DFT results

| compound | case | method | remark | E(pre-reaction complex) − E(surface) − E(gas-phase reactant) [eV] | reaction energy relative to the separated reactants [eV] |
|---|---|---|---|---|---|
| clean AlN(10-10) | reaction PH3(g) → PH2* + H* (dissociative adsorption; PH2 goes to the Al atom and H to the N atom) at two bonded surface atoms (bare Al and bare N), 1.23 nm² cell | r²SCAN+rVV10 | not checked against measurements | -1.16 | -2.48 |